Calculated properties

## Nb2CN (space group P-6m2, no. 187), on the lattice of Zr2CN
PBE results
DOS within ~0.2 eV of E_F: 0.486 states/eV per atom

## WNbCSi (space group Pmm2, no. 25)
PBE results
DOS within ~0.2 eV of E_F: 0.461 states/eV per atom
average band velocity magnitude at E_F: 3.958 10⁵ m/s

## NbRuRhAl (space group P4mm, no. 99)
WC results
DOS within ~0.2 eV of E_F: 0.650 states/eV per atom
average band velocity magnitude at E_F: 4.080 10⁵ m/s

## φ-AgIn2 (space group I4/mcm), at 4 GPa
r2SCAN results
DOS within ~0.2 eV of E_F: 0.360 states/eV per atom

## CuAl3 (space group P4/mmm, no. 123)
rSCAN results
DOS within ~0.2 eV of E_F: 0.279 states/eV per atom
average band velocity magnitude at E_F: 10.78 10⁵ m/s

## B2 CuPd (space group Pm-3m)
r2SCAN results
DOS within ~0.2 eV of E_F: 0.569 states/eV per atom
average band velocity magnitude at E_F: 4.347 10⁵ m/s
Hill-averaged shear modulus G_H: 50.59 GPa
Hill Young's modulus E_H: 138.3 GPa
second-order elastic constant C11: 196.8 GPa
second-order elastic constant C12: 161.6 GPa

## RuIrGeSi (space group P4mm, no. 99)
AM05 results
DOS within ~0.2 eV of E_F: 0.474 states/eV per atom
average band velocity magnitude at E_F: 4.961 10⁵ m/s

## LaGa6 (space group Pm-3m, no. 221)
PBE results
remark: doubtful: the average over energy may be far from the value at the Fermi level itself, and can even change the other way
DOS within ~0.2 eV of E_F: 0.834 states/eV per atom

## TiP-type zirconium monoarsenide
LDA results
DOS within ~0.2 eV of E_F: 0.305 states/eV per atom

## TiRu3Ta2 (space group P-3m1)
PBE+rVV10L results
DOS within ~0.2 eV of E_F: 1.113 states/eV per atom

## SrAlSi (space group P-6m2)
PBE results
DOS within ~0.2 eV of E_F: 0.409 states/eV per atom
average band velocity magnitude at E_F: 5.780 10⁵ m/s
ħω_p (directional average): 4.027 eV
ab-plane unscreened plasma frequency: 4.359 eV
ω_p ∥ c: 3.264 eV
orientation-averaged ρλ product: 18.80 10⁻¹⁶ Ω m²

## vanadium diphosphide (space group P6/mmm, no. 191)
PW91 results
DOS within ~0.2 eV of E_F: 0.849 states/eV per atom
average band velocity magnitude at E_F: 4.940 10⁵ m/s

## TiWRuNi (space group F-43m)
PBEsol results
DOS within ~0.2 eV of E_F: 1.122 states/eV per atom
average band velocity magnitude at E_F: 2.221 10⁵ m/s

## NaHg2 (space group Fd-3m, no. 227)
LDA results
DOS within ~0.2 eV of E_F: 0.351 states/eV per atom

## rock-salt scandium antimonide, -1% biaxial strain in the (110) plane
PBE results
DOS within ~0.2 eV of E_F: 0.181 states/eV per atom
average band velocity magnitude at E_F: 6.673 10⁵ m/s
energy relative to the unstrained structure: 2.225 meV atom⁻¹
mean in-plane stress (negative in compression): -1.275 GPa

## WPdSi (space group F-43m, no. 216)
PW91 results
DOS within ~0.2 eV of E_F: 1.712 states/eV per atom
average band velocity magnitude at E_F: 2.299 10⁵ m/s

## Mo3Ag (space group P4/mmm, no. 123)
PBEsol results
DOS within ~0.2 eV of E_F: 0.789 states/eV per atom
average band velocity magnitude at E_F: 5.435 10⁵ m/s

## fcc iridium (space group Fm-3m, no. 225), +3.6% uniaxial strain along [001], other dimensions held
PBEsol+SOC results
DOS within ~0.2 eV of E_F: 0.984 states/eV per atom
average band velocity magnitude at E_F: 6.920 10⁵ m/s
energy relative to the unstrained structure: 32.81 meV atom⁻¹
stress along the uniaxial loading direction (positive for tension): 20.09 GPa

## ScCdGe (space group P6_3mc, no. 186)
PBE results
DOS within ~0.2 eV of E_F: 0.463 states/eV per atom

## BaSn (space group Cmcm, no. 63)
r2SCAN results
DOS within ~0.2 eV of E_F: 0.293 states/eV per atom
average band velocity magnitude at E_F: 3.448 10⁵ m/s
ħω_p (directional average): 1.628 eV
orientation-averaged ρλ product: 85.81 10⁻¹⁶ Ω m²

## beta-MgAg, on the lattice of MgHg
PBEsol+D3(BJ) results
DOS within ~0.2 eV of E_F: 0.299 states/eV per atom
average band velocity magnitude at E_F: 12.54 10⁵ m/s

## alpha-nickel monosulfide (space group P6_3/mmc, no. 194)
LDA results
DOS within ~0.2 eV of E_F: 0.592 states/eV per atom
average band velocity magnitude at E_F: 3.752 10⁵ m/s

## bct tin (space group I4/mmm, no. 139)
PBE results
DOS within ~0.2 eV of E_F: 0.536 states/eV per atom
average band velocity magnitude at E_F: 15.00 10⁵ m/s
Hill-averaged shear modulus G_H: 7.19 GPa
Hill Young's modulus E_H: 20.50 GPa
second-order elastic constant C11: 58.35 GPa
second-order elastic constant C12: 42.81 GPa
measured: Sn (I41/amd): Young's modulus 45 GPa (approximate); Sn (tetragonal, I41/amd): shear modulus 18.4 GPa

## rock-salt lanthanum monotelluride (space group Fm-3m, no. 225), -1.5% biaxial strain in the (111) plane
PBE results
DOS within ~0.2 eV of E_F: 0.587 states/eV per atom
average band velocity magnitude at E_F: 7.818 10⁵ m/s
energy relative to the unstrained structure: 1.451 meV atom⁻¹
mean in-plane stress (negative in compression): -0.507 GPa

## AlC2 (space group P6/mmm, no. 191), on the lattice of AlB2
r2SCAN results
DOS within ~0.2 eV of E_F: 0.381 states/eV per atom
average band velocity magnitude at E_F: 9.510 10⁵ m/s
ħω_p (directional average): 12.19 eV
ab-plane unscreened plasma frequency: 13.51 eV
ω_p ∥ c: 9.001 eV
orientation-averaged ρλ product: 3.997 10⁻¹⁶ Ω m²

## barium monosilicide (space group Cmcm, no. 63)
PBE+D3(BJ) results
DOS within ~0.2 eV of E_F: 0.324 states/eV per atom

## ScSe (space group Fm-3m), on the lattice of LaSe
r2SCAN results
DOS within ~0.2 eV of E_F: 1.094 states/eV per atom
average band velocity magnitude at E_F: 4.037 10⁵ m/s
ħω_p (directional average): 4.244 eV
orientation-averaged ρλ product: 11.92 10⁻¹⁶ Ω m²

## LaAuGe (space group P63mc), at 0.5 GPa
LDA results
remark: doubtful
DOS within ~0.2 eV of E_F: 0.293 states/eV per atom

## ordered Ga0.5Al0.5Sb (space group C222, no. 21)
MS2 results
DOS within ~0.2 eV of E_F: 0.347 states/eV per atom
average band velocity magnitude at E_F: 10.68 10⁵ m/s

## B1 scandium monosulfide
PBE+SOC results
DOS within ~0.2 eV of E_F: 0.534 states/eV per atom
average band velocity magnitude at E_F: 7.199 10⁵ m/s

## WTaNb2C4 (space group P4/mmm, no. 123), on the lattice of HfTaNb2C4
PBE results
remark: doubtful
DOS within ~0.2 eV of E_F: 0.398 states/eV per atom

## hexagonal close-packed technetium
PBEsol results
DOS within ~0.2 eV of E_F: 0.970 states/eV per atom
average band velocity magnitude at E_F: 5.174 10⁵ m/s
Hill-averaged shear modulus G_H: 153.9 GPa
Hill Young's modulus E_H: 399.6 GPa
second-order elastic constant C11: 534.7 GPa
second-order elastic constant C12: 245.9 GPa
measured: shear modulus 123 GPa (hcp, polycrystal, 298 K), Young's modulus 328 GPa (hcp, polycrystal, 78 K)